First-principles data

## porous organosilica glass (SiCOH) with Me/Si = 2/3 (simulation cell: Si27C18O45H54), reaction Si-O + HCl → Si-Cl + H-O of one molecule with one Si-O bond, for a single site chosen for its low-energy product, bond length 1.63 Å, the Si under attack bound to 3 O and 1 C and the departing O to 2 Si at 151° to that bond
r2SCAN+rVV10 results
remark: the glass is a bond-switching model
ZPE(pre-reaction complex) − ZPE(free molecule) − ZPE(empty glass): 0.05 eV
ΔE_ZPE for the reaction (starting from the free gas and the empty glass): 0.13 eV

## silicon-rich amorphous SiN:H containing 13 at.% hydrogen (modeled as Si52N56H16), reaction Si-N + NH3 → Si-NH2 + H-N of one molecule with one Si-N bond, one 1.78 Å Si–N linkage selected for low TS energy, attack at the Si center bearing 3 N and 1 Si, leaving N bridging 3 Si at 103° and 113° to the linkage
r2SCAN+rVV10 results
remark: the glass is a bond-switching model
ZPE(pre-reaction complex) − ZPE(free molecule) − ZPE(empty glass): 0.14 eV
ΔZPE‡ relative to the separated gas molecule and glass host: -0.01 eV
ΔE_ZPE for the reaction (starting from the free gas and the empty glass): 0.10 eV

## fluorosilicate glass (SiOF) with 7% F (modelled as Si36F8O68), reaction Si-F + HCl → Si-Cl + HF of one molecule with one Si-F bond, at one 1.58 Å bond picked for a low transition state, with the attacked Si bonded to F at 1.58, O at 1.61, O at 1.61 and O at 1.61 Å, and the leaving F to 1 Si
r2SCAN+rVV10 results
remark: the glass is a bond-switching model
ZPE(pre-reaction complex) − ZPE(free molecule) − ZPE(empty glass): 0.05 eV
ΔZPE‡ relative to the separated gas molecule and glass host: 0.00 eV
zero-point contribution to the reaction energy (referenced to the isolated molecule and the empty glass, by-product in the gas phase): 0.03 eV

## carbon-bridged OSG (SiCOH) with bridging CH2:O = 1:3 (model Si32C16O48H32), reaction Si-O + HF → Si-F + H-O of one molecule with one Si-O bond, attack on Si bonded to 3 O and 1 C, cleaving one 1.63 Å bond to O that bridges 2 Si at 138°, site chosen for low TS energy
r2SCAN+rVV10 results
remark: the glass is a bond-switching model
ZPE(pre-reaction complex) − ZPE(free molecule) − ZPE(empty glass): 0.07 eV
ΔE_ZPE for the reaction (starting from the free gas and the empty glass): 0.11 eV

## vitreous SiO2, reaction Si-O + H2 → Si-H + H-O of one molecule with one Si-O bond, local geometry of one site selected for a low transition state: Si–O 1.62 Å, Si–O–Si 132°, 4 O nearest neighbours at the attacked Si, 2 Si at the leaving O
r2SCAN+rVV10 results
remark: a learned potential made the glass
ZPE(pre-reaction complex) − ZPE(free molecule) − ZPE(empty glass): 0.06 eV
ΔZPE‡ relative to the separated gas molecule and glass host: 0.11 eV
ΔE_ZPE for the reaction (starting from the free gas and the empty glass): 0.25 eV

## vitreous MgSiO3, reaction Mg-O + H2O → Mg-OH + H-O of one molecule with one Mg-O bond, one Mg–O bond (1.91 Å, chosen for a low saddle-point energy), Mg under attack 5-fold coordinated by O, leaving O shared by 1 Si and 2 Mg at 88° and 170° to the bond
r2SCAN+rVV10 results
remark: a learned potential made the glass; other bonds change too
ZPE(pre-reaction complex) − ZPE(free molecule) − ZPE(empty glass): 0.13 eV

## vitreous Ta2O5, reaction Ta-O + H2 → Ta-H + H-O of one molecule with one Ta-O bond, for cleavage of one 1.98 Å bond chosen for its low transition- and final-state energies, with attack on Ta bound to 5 O and the leaving O bridging 2 Ta at 105°
r2SCAN+rVV10 results
remark: a learned potential made the glass
ZPE(pre-reaction complex) − ZPE(free molecule) − ZPE(empty glass): 0.14 eV

## a-SiOC (9 at.% C, H-free, Si42C10O64 supercell), reaction Si-C + HF → Si-F + H-C of one molecule with one Si-C bond, one representative site: d(Si–C) = 1.89 Å, attacked Si neighbors 2 O + 2 C, leaving C neighbors 4 Si, ∠Si–C–Si = 82°, 112°, 120° from this bond
r2SCAN+rVV10 results
remark: the glass is a bond-switching model
ZPE(pre-reaction complex) − ZPE(free molecule) − ZPE(empty glass): 0.07 eV
ΔZPE‡ relative to the separated gas molecule and glass host: -0.04 eV
ΔE_ZPE for the reaction (starting from the free gas and the empty glass): 0.14 eV

## amorphous SiCN:H with a hydrogen content of 39 at.% (simulation cell Si36N22C28H54), reaction Si-N + NH3 → Si-NH2 + H-N of one molecule with one Si-N bond, Si bonded to 2 N and 2 C is attacked and N bonded to 1 H and 2 Si leaves, its remaining bonds at 116° and 118° to the one 1.77 Å bond chosen for a low TS
r2SCAN+rVV10 results
remark: the glass is a bond-switching model
ZPE(pre-reaction complex) − ZPE(free molecule) − ZPE(empty glass): 0.04 eV
ΔZPE‡ relative to the separated gas molecule and glass host: 0.01 eV
ΔE_ZPE for the reaction (starting from the free gas and the empty glass): 0.13 eV